La(BF4)3 (P63/m) / HSE06 / optical permittivity ε_opt 1.87 / refractive index n 1.37 / refractive index anisotropy (Δn) 0.019 / below-bandgap Fresnel reflectance 0.024 / high-frequency polarizability α∞ 11.4 Å³ per formula unit
AgCuIn₂Te₄ (I4̄) / HSE06 + spin-orbit coupling / intrinsic Seebeck coefficient at 600 K -413 μV K⁻¹ / intrinsic Seebeck coefficient at 900 K -264 μV K⁻¹
BaZnOSe (Cmcm) / r2SCAN / vibrational frequency with the highest IR intensity 483 1/cm / absolute infrared intensity of the most intense band 428 km/mol / summed IR intensity ΣI_IR 1829 km/mol / highest polar longitudinal optical phonon frequency 625 1/cm
BaLaFeTiO6 (F-43m) / r2SCAN+U (remark: has imaginary modes; without LO-TO splitting) / maximum zone-center phonon frequency (no LO-TO splitting) 777 1/cm